Calculated properties

We ran TPSS on cubic PTO in Pm3̄m, cubic and found that its hole effective mass mh* harmonically averaged over directions is 0.426 mₑ.